DFT results

According to r2SCAN meta-GGA, LaBi2O4Br (P4/mmm, no. 123) (uniaxially strained by +0.8% along [100]) (remark: without LO-TO splitting) has a highest optical phonon frequency at Γ of 509 1/cm.

At the vdW-DF-cx level, Ti2MnIr2CuGa2 (P-4m2, no. 115) shows an electronic density of states near the Fermi level (within about 0.2 eV) of 0.314 states/eV per atom.